{"formula": "TiGeO4", "sg": "No. 109", "case": "compare: mixture", "xc": "LDA against the same mixture relaxed again", "LDA decomposition energy (compound minus competing-phase mixture) [meV per atom]": 51}
{"formula": "ZrSi2O6", "sg": "C2/c", "case": "compare: mixture", "xc": "LDA against the same mixture relaxed again", "LDA decomposition energy (compound minus competing-phase mixture) [meV per atom]": 76}
{"formula": "Mg3PtAg2", "sg": "P-3m1", "case": "compare: mixture", "xc": "LDA against the same mixture relaxed again", "LDA decomposition energy (compound minus competing-phase mixture) [meV per atom]": 4}
{"formula": "tungsten hemicarbide", "sg": "No. 60", "case": "compare: mixture", "xc": "LDA against the same mixture relaxed again", "LDA decomposition energy (compound minus competing-phase mixture) [meV per atom]": 65}
{"formula": "BiCuCa", "sg": "No. 194", "case": "compare: mixture", "xc": "LDA against the same mixture relaxed again", "LDA decomposition energy (compound minus competing-phase mixture) [meV per atom]": 49}
{"formula": "Zr2CS MAX phase", "sg": "P63/mmc", "case": "compare: mixture", "xc": "LDA against the same mixture relaxed again", "LDA decomposition energy (compound minus competing-phase mixture) [meV per atom]": -62}